DFT results

A surface Hf atom (bonded to 6 O, and to F of the adsorbate; 1.2 Å below the adsorbate-free surface's top heavy atom) beside reacted NF3 (split into N (on O) and 3 × F (on Hf)) on bare monoclinic HfO2(001) (coverage 0.95 per nm²) was studied in HSE06 ΔSCF on r²SCAN+rVV10 geometries (remark: its lab check passed, but had no case like this; the surface is metastable, as it has a lower form; other products may be lower; less sure for a transition metal in a compound), where its Hf 4f7/2 binding energy shift relative to the substrate peak equals 0.12 eV.